Calculated properties

single Cu adatom on Co(0001) with Si in a quarter of its top layer by transition-state theory on RPBE (remark: not checked against measurements; the added element's arrangement is assumed) → single-path hopping rate in the most favourable direction at 25 °C 5.4e+10 s⁻¹
single Ru adatom on Mo(110) with Ge in a quarter of its top layer by transition-state theory on RPBE with r2SCAN+rVV10's prefactor (remark: not checked against measurements; the added element's arrangement is assumed) → single-path hopping rate in the most favourable direction at 25 °C 11 s⁻¹, single-path hopping rate in the most favourable direction at 100 °C 1900 s⁻¹, single-path hopping rate in the most favourable direction at 250 °C 680000 s⁻¹, single-path hopping rate in the most favourable direction at 400 °C 1.8e+07 s⁻¹
a single Cu adatom on Ru(0001) with Ir in a quarter of its top layer by transition-state theory on PBEsol with r2SCAN+rVV10's prefactor (remark: not checked against measurements; the added element's arrangement is assumed) → single-path hopping rate in the most favourable direction at 25 °C 4.1e+09 s⁻¹, single-path hopping rate in the most favourable direction at 100 °C 1.4e+10 s⁻¹, single-path hopping rate in the most favourable direction at 250 °C 5.9e+10 s⁻¹
Cu monomer on a pseudomorphic Rh monolayer supported on Cu(111) by transition-state theory on RPBE with PBEsol's prefactor (remark: not checked against measurements; the program warned about an electronic state; the added element's arrangement is assumed) → single-path hopping rate in the most favourable direction at 25 °C 9.6e+10 s⁻¹
a single Co adatom on Pd(100) by transition-state theory on RPBE with PBEsol's prefactor (remark: the same calculation in r2SCAN+rVV10 missed its lab check on barriers; the slab's magnetism may be an artefact) → single-path hopping rate in the most favourable direction at 25 °C 0.00099 s⁻¹, single-path hopping rate in the most favourable direction at 100 °C 1.4 s⁻¹, single-path hopping rate in the most favourable direction at 250 °C 5200 s⁻¹, single-path hopping rate in the most favourable direction at 400 °C 500000 s⁻¹
single W atom on pristine α-Al2O3(0001) by transition-state theory on rev-vdW-DF2 with r2SCAN+rVV10's prefactor (remark: the same calculation in r2SCAN+rVV10 missed its lab check on barriers; assumes that the spin changes freely along the path) → single-path hopping rate in the most favourable direction at 25 °C 0.0024 s⁻¹, single-path hopping rate in the most favourable direction at 100 °C 2.9 s⁻¹, single-path hopping rate in the most favourable direction at 250 °C 9600 s⁻¹, single-path hopping rate in the most favourable direction at 400 °C 850000 s⁻¹
a single Mo adatom on W(110) with Ag in a quarter of its top layer by transition-state theory on PBEsol with r2SCAN+rVV10's prefactor (remark: not checked against measurements; the added element's arrangement is assumed) → single-path hopping rate in the most favourable direction at 25 °C 5e-22 s⁻¹, single-path hopping rate in the most favourable direction at 100 °C 3.6e-15 s⁻¹, single-path hopping rate in the most favourable direction at 250 °C 2.4e-07 s⁻¹, single-path hopping rate in the most favourable direction at 400 °C 0.0052 s⁻¹
isolated Ir adatom on Ir(111) with in-surface Sn at a concentration of 1/4 ML by transition-state theory on RPBE with r2SCAN+rVV10's prefactor (remark: not checked against measurements; the added element's arrangement is assumed) → single-path hopping rate in the most favourable direction at 25 °C 1000 s⁻¹, single-path hopping rate in the most favourable direction at 100 °C 67000 s⁻¹, single-path hopping rate in the most favourable direction at 250 °C 7.6e+06 s⁻¹, single-path hopping rate in the most favourable direction at 400 °C 1.1e+08 s⁻¹
single Fe atom adsorbed on Si(111) with a monolayer of H (one atop each top-layer Si atom) by transition-state theory on PBEsol (remark: the same calculation in r2SCAN+rVV10 missed its lab check on barriers; the adatom is metastable, as it's lower once it enters or rearranges the surface; it lies within the top layers, so is no ordinary adatom; the prefactor is assumed, and may be tenfold off) → single-path hopping rate in the most favourable direction at 25 °C 0.00052 s⁻¹, single-path hopping rate in the most favourable direction at 100 °C 1.1 s⁻¹, single-path hopping rate in the most favourable direction at 250 °C 7500 s⁻¹, single-path hopping rate in the most favourable direction at 400 °C 1.1e+06 s⁻¹
single aluminum adatom on a bare GaN(10-10) surface by transition-state theory on rev-vdW-DF2 with r2SCAN+rVV10's prefactor (remark: the same calculation in r2SCAN+rVV10 missed its lab check on barriers) → single-path hopping rate in the most favourable direction at 25 °C 4.4e+06 s⁻¹, single-path hopping rate in the most favourable direction at 100 °C 6.8e+07 s⁻¹, single-path hopping rate in the most favourable direction at 250 °C 1.5e+09 s⁻¹, single-path hopping rate in the most favourable direction at 400 °C 8.8e+09 s⁻¹
single Ru adatom on Ta(110) with W in a quarter of its top layer by transition-state theory on RPBE with r2SCAN+rVV10's prefactor (remark: not checked against measurements; the added element's arrangement is assumed) → single-path hopping rate in the most favourable direction at 25 °C 7.3e-05 s⁻¹, single-path hopping rate in the most favourable direction at 100 °C 0.15 s⁻¹, single-path hopping rate in the most favourable direction at 250 °C 840 s⁻¹, single-path hopping rate in the most favourable direction at 400 °C 100000 s⁻¹
single Zn adatom on bare Ti-terminated TiN(111) by transition-state theory on rev-vdW-DF2 (remark: the same calculation in r2SCAN+rVV10 missed its lab check on barriers; the program warned about an electronic state; only a scale, as the barrier is under 3 kT) → single-path hopping rate in the most favourable direction at 250 °C 1.3e+11 s⁻¹, single-path hopping rate in the most favourable direction at 400 °C 2.4e+11 s⁻¹
isolated Rh adatom on Rh(111) with in-surface Sn at a concentration of 1/4 ML by transition-state theory on RPBE with PBEsol's prefactor (remark: not checked against measurements; the added element's arrangement is assumed) → single-path hopping rate in the most favourable direction at 25 °C 4.9e+07 s⁻¹, single-path hopping rate in the most favourable direction at 100 °C 3.9e+08 s⁻¹, single-path hopping rate in the most favourable direction at 250 °C 4.2e+09 s⁻¹, single-path hopping rate in the most favourable direction at 400 °C 1.5e+10 s⁻¹